Within PET-MAD-S 1.6 (machine-learned potential), a (010) slab of As2B4PSb (space group Cm) (3.4 Å thin film) is found to have a surface energy of 1.11 J/m2.

A (10-11) slab of Fe7V6 (space group R-3m) (11.8 Å thin film) was studied in r²SCAN (remark: doubtful), where its surface energy equals 2.47 J/m2.

Within MS-PBEl, a (100) slab of GeO8SiSn2 (space group Imm2) (9.7 Å thin film) (remark: doubtful: it includes the strain energy of another functional's geometry) is found to have a surface energy of 0.84 J/m2.

A (100) slab of Al2In3N2P3 (space group Imm2) (7.5 Å thin film) was studied in GGA-PBEsol, where its surface energy equals 0.82 J/m2.

Within GGA-PBEsol, a (100) slab of CoPt2W (space group I4/mmm) (3.8 Å thin film) is found to have a surface energy of 2.70 J/m2.

The (10-10) surface of rhombohedral Ni3Se2 (space group R32) (6.9 Å film) was studied in r2SCAN+rVV10, where its surface energy equals 1.17 J/m2.

A (100) slab of Ca2F8Rh (space group C2/m) (9.0 Å thin film) was studied in r²SCAN, where its surface energy equals 0.54 J/m2.

A (100) slab of Br5PRb2 (space group I4mm) (7.7 Å thin film) was studied in mBEEF (remark: doubtful: it includes the strain energy of another functional's geometry), where its surface energy equals 0.09 J/m2.